Computed values

Zn5Pd4Hf(110) (P4/mmm), 8.7 Å thick layer by HSE06 => density of states N(E) averaged over approximately E_F ± 0.2 eV 0.412 states/eV per atom
BaCu2Te2 (Pnma), (010) surface, 8.8 Å film by HSEsol => calculated band-gap energy 1.96 eV
Pt2RhMg3 (P-3m1), Mg-site Zn (Zn_Mg) (next to 4 Pt and 4 Rh), substitution level 1/24 by HSE06 => ΔE_sub 0.34 eV
AuRhZr (I4mm) by r²SCAN => lattice parameter a 3.444 Å, c-axis lattice parameter 8.898 Å
NiRb2Sb2, (100) film, approximately 7 Å thick, indexed in the ordered unit cell, with P on the outermost Sb sites by HSE12 => calculated band-gap energy 1.70 eV
NbVO5 (Pnma), Br substituting for O (site 3 of 4), 1 in 20 by PBEsol (remark: doubtful) => net spin magnetisation per cell 0.428 μ_B, largest atomic spin magnetic moment 0.056 μ_B
NiPd7Al8 (R3) by MACE-MPA-0 (machine-learned potential) => incompressibility 140 GPa
Al2Pt2Ba(100) (P4/nmm), 6.6 Å thick layer by r2SCAN+SOC (remark: doubtful) => density of states N(E) averaged over approximately E_F ± 0.2 eV 0.382 states/eV per atom
Nb2WRuO8 (Cmmm) by PET-OMat-S (machine-learned potential) => mean atomic volume 11.9 Å^3/atom
ordered In0.25Ga0.5Al0.25P (I-4) by DD-r2SCANH => calculated max. energy gap near E_F 2.477 eV, calculated HOMO-LUMO gap 2.477 eV
Mn2TaS6 (C2/m), neutral H in an interstitial position (H_i), 27-atom cell, μ_i = μ_i(pure element) by HSE06 (remark: doubtful: it includes the strain energy of another functional's geometry) => defect formation enthalpy ΔH_f 0.60 eV
AlNiNO(100) (P4/nmm), 7.1 Å thick layer by HSE06 (remark: doubtful: it includes the strain energy of another functional's geometry) => surface energy per unit area 0.81 J/m^2
CaBa2F6 (Immm), Ba-site Cs (Cs_Ba), substitution level 1/8 by HSE06 (remark: doubtful: it includes the strain energy of another functional's geometry) => ΔE_sub 8.09 eV
NbMoSeTe3 (P3m1), neutral F interstitial, 24-atom cell, from the pure elements by HSE06 (remark: doubtful: it includes the strain energy of another functional's geometry) => defect formation enthalpy ΔH_f -2.00 eV
Zr5CuSb3 (P63/mcm), neutral Zr-on-Cu antisite, 36-atom cell by r²SCAN => average displacement of first-nearest-neighbor atoms away from the defect site 0.149 Å, largest displacement of a host atom 0.205 Å
KGeVCl6 (P312), (11-20) surface, 13.0 Å film by HSE06 => surface energy per unit area 0.08 J/m^2